[r²SCAN] NbAlPtO6 (P2_1): energy of formation = -2.2 eV per atom
[r²SCAN] MoAl4C3 (R-3m): energy of formation = -0.2 eV per atom
[r²SCAN] MoCoSrN3 (P2_1): energy of formation = -0.6 eV per atom
[r2SCAN+U+rVV10] CuCr2O6 (P42/mnm): energy of formation = -1.5 eV per atom